First-principles data

HSE06 gives trigonal weberite CrMnNa$_2$F$_7$ a theoretical direct band gap of 4.46 eV.
HSE06 gives Ca$_3$Se$_2$O$_6$Cl$_2$ [C2, #5] a theoretical direct band gap of 5.55 eV and a theoretical E$_g$ (with SOC) of 5.53 eV.
HSE06 predicts that N2H8RuCl6 [No. 225] has a theoretical direct band gap of 1.84 eV.
HSE06 predicts that C$_6$H$_8$Cl$_2$N$_4$ [C2/c, #15] has a theoretical direct band gap of 4.66 eV and a theoretical E$_g$ (with SOC) of 4.66 eV.
HSE06 gives CrInO$_4$ [Cmcm, #63] a theoretical direct band gap of 2.28 eV.
HSE06 predicts that Ba2TiS4 [Pnma] has a theoretical direct band gap of 2.95 eV and a theoretical E$_g$ (with SOC) of 2.95 eV.
HSE06 predicts that Ca2OClF [C2/m] has a theoretical direct band gap of 5.42 eV and a theoretical E$_g$ (with SOC) of 5.37 eV.
HSE06 predicts that C11H15BF2 [P-1] has a theoretical direct band gap of 4.33 eV and a theoretical E$_g$ (with SOC) of 4.20 eV.
HSE06 predicts that Ga$_2$TlCsCl$_8$ [R-3, #148] has a theoretical direct band gap of 5.44 eV, a theoretical E$_g$ (with SOC) of 5.23 eV and a theoretical smallest same-k valence-to-conduction gap with SOC of 5.28 eV.
HSE06 gives Cu$_2$Na$_2$CsCl$_6$ [P-1, #2] a theoretical direct band gap of 0.41 eV.
HSE06 gives KLuGe2O6 [C2/c] a theoretical direct band gap of 5.37 eV, a theoretical E$_g$ (with SOC) of 5.36 eV and a theoretical smallest same-k valence-to-conduction gap with SOC of 5.36 eV.
HSE06 gives TiNa$_2$Se$_3$ [C2/m, #12] a theoretical direct band gap of 1.80 eV and a theoretical E$_g$ (with SOC) of 1.50 eV.